Crystal, Space group, Method, Result, experiment
Ti2Nb3, #139, PBEsol, mass per unit volume 7.33 g/cm³; E_hull (compound itself excluded from the hull) 63 meV per atom; electronic density of states at the Fermi level N(EF) 1.91 per eV per atom, -
scheelite-type SrMoO4, I41/a, r²SCAN, mass per unit volume 4.68 g/cm³; E_hull (compound itself excluded from the hull) -254 meV per atom; E_coh 5.89 eV atom⁻¹, density = 4.662 g/cm³ (scheelite)
PdCd2In, #194, r²SCAN, mass per unit volume 9.16 g/cm³; E_hull (compound itself excluded from the hull) 25 meV per atom; E_coh 2.47 eV atom⁻¹; electronic density of states at the Fermi level N(EF) 0.25 per eV per atom, -
Sr2Nb2O7, Cmc21, r²SCAN, mass per unit volume 5.15 g/cm³; E_hull (compound itself excluded from the hull) -9 meV per atom; E_coh 6.50 eV atom⁻¹, density = 5.1 g/cm³ (X-ray density)
Li2ZnSiO4, Pmn21, r²SCAN+U, mass per unit volume 3.54 g/cm³; E_hull (compound itself excluded from the hull) -36 meV per atom, -
Bi6GaO12, #148, r²SCAN, mass per unit volume 9.16 g/cm³; E_hull (compound itself excluded from the hull) 141 meV per atom; E_coh 3.84 eV atom⁻¹; electronic density of states at the Fermi level N(EF) 0.56 per eV per atom, -
Si2ON2, Cmc21, optB86b-vdW, mass per unit volume 2.78 g/cm³; E_hull (compound itself excluded from the hull) -12 meV per atom, density = 2.8 g/cm³ (theoretical (fully dense) density)
AuCrSe2, #166, r²SCAN, mass per unit volume 7.51 g/cm³; E_hull (compound itself excluded from the hull) -7 meV per atom; E_coh 3.55 eV atom⁻¹, -